First-principles data

## rutile germanium oxide (P4_2/mnm, #136), Si_Ge–V_Ge, charge -3, spin 1/2, about C1 symmetry, nucleus: Ge with 6 O at 1.85 to 1.96 Å, 3.66 Å from the atom with the most spin
hybrid DFT (HSE06) results
remark: the isotropic part lacks core polarization
⁷³Ge hyperfine principal value A_1 (ordered by increasing magnitude): 1.25 MHz
⁷³Ge principal hyperfine coupling constant of intermediate magnitude: 1.35 MHz
largest-magnitude principal value of the ⁷³Ge hyperfine tensor: 1.37 MHz